First-principles data

Sc$_{7}$CBr$_{12}$ in R3, Br-site S (site 3 of 4), substituted fraction x = 1/24 | rev-vdW-DF2 (remark: doubtful: it includes the strain energy of another functional's geometry) | substitution energy: 0.3 eV
Hf$_{3}$PTe$_{3}$ in P2$_{1}$/m, Te-site I (4-fold site), substituted fraction x = 1/12 | r2SCAN | lattice constant a: 8.007 Å | lattice constant b: 3.915 Å | lattice constant c: 11.26 Å | mean distance from the doped site to its 4 nearest neighbours: 3.081 Å | change in volume per atom: 1.009 %
Y$_{2}$HfPt$_{3}$Si$_{4}$ in P$\bar{4}$m2, Pt-site Ni (8-fold site), substituted fraction x = 1/9 | r2SCAN | substitution energy: 1.5 eV
NaAgN$_{2}$O$_{4}$ in Fdd2, neutral vacancy on the N sublattice (site 2 of 2), supercell size: 32 atoms | r2SCAN | mean outward shift of the defect site's first shell of neighbours: -0.590 Å | largest shift of a host atom: 0.824 Å
Y2CoZn in P4/mmm, neutral Co-on-Zn antisite, 32-atom cell, from the pure elements | MACE-MPA-0 (machine-learned potential) | formation energy: 0.7 eV
RbCuO$_{2}$(100) surface in C2/c, 15.9-Å-thick slab | r2SCAN | calculated smallest direct gap: 0.909 eV
VW in Fd-3m, (001) surface, 12.2 Å film | AM05 | density of states within about 0.2 eV of the Fermi level: 1.019 states/eV per atom | spin polarisation near the Fermi level: 27.97 % | largest spin moment on one atom: 1.839 μB
In$_{3}$BiSe(001) surface in P2$_{1}$/m, 9.6-Å-thick slab | PBEsol | mean distance to the nearest neighbour: 2.910 Å | distance between the film's outermost nuclei: 7.528 Å | shortest distance between two atoms: 2.814 Å